DFT results

Formula  Theory  Distance to the closest Rh atom at the energetically most favorable site [Å]  Perpendicular height over the clean surface's highest atom, in the most favorable site [Å]  net atomic charge from Bader analysis at the most stable site [e]  Absolute Hirshfeld spin moment of the adatom at its most stable site [μ_B]  E(hcp) − E(fcc) [eV]
individual Mg atom on the (111) surface of Rh  DFT (PBEsol)  2.58  2.04  1.24  0.00  -0.029